DFT results

crystal; symmetry; case; functional; remark; result
Ti2W2AlC3; P-6m2; -; PET-MAD-S 1.6 (machine-learned potential); -; ΔHf -0.46 eV/atom
Cd2SnSiAs4; No. 82; -; B3LYP; -; "theoretical widest gap in the density of states around EF 0.983 eV; theoretical HOMO-LUMO energy gap ΔEHL 0.983 eV"
MnFe4; No. 166; Cr_Mn center, 1-in-7 replacement; GGA-PBEsol; doubtful; "density of states within about 0.4 eV of the Fermi energy 1.090 states/eV per atom; spin polarisation of the electronic states near the Fermi level 37.22 %; net spin magnetization integrated over the cell 62.86 μ_B; largest single-site spin moment (m_max) 2.100 μ_B"
ZrTiN2; P-3m1; -; GGA-PBEsol; -; density of states within about 0.4 eV of the Fermi energy 0.362 states/eV per atom
L12 PdCu3; -; Ta_Pd center, 1-in-8 replacement; HSE; doubtful: it includes the strain energy of another functional's geometry; substitutional energy 2.12 eV
CaBiS2Br; C2/m; (110) surface, 7.7 Å film; r²SCAN; -; conduction band minimum below the vacuum level 3.81 eV
MgNi5; -; (010) film, about 11 Å thick, with Pt for the outermost Ni; mBEEF; -; "density of states within about 0.2 eV of the Fermi energy 0.679 states/eV per atom; spin polarisation of the electronic states near the Fermi level -41.92 %; largest single-site spin moment (m_max) 0.673 μ_B"
K5AuBi2; No. 166; -; r2SCANh; -; "theoretical widest gap in the density of states around EF 1.147 eV; theoretical HOMO-LUMO energy gap ΔEHL 1.147 eV"